{"compound": "aminated (001) surface of monoclinic HfO2 with 3.8 bridging NH2 and 3.8 bridging OH groups per nm²", "system": "surface Hf atom (bonded to 5 O and N, and to N of the adsorbate; 1.2 Å below the adsorbate-free surface's top heavy atom) beside intact adsorbed pyridine, coverage 0.95 × 10¹⁴ cm⁻²", "method": "r²SCAN ΔSCF on r²SCAN+rVV10 geometries", "remark": "its lab check passed, but had no case like this; the surface is metastable, as it has a lower form; less sure for a transition metal in a compound", "Hf 4f7/2 BE shift from the substrate signal [eV]": -0.13, "Hf 4f7/2 initial-state shift vs. the substrate line [eV]": -0.21, "Hf 4f7/2 XPS shift due to final-state effects, measured from the substrate's own peak [eV]": 0.08}